Calculated properties

Si: silicon with 2 Al and 1 As added, and 1 Si removed, in charge state +2, structure 4e5c76 | PBEsol | net change in energy since the start: -1.07 eV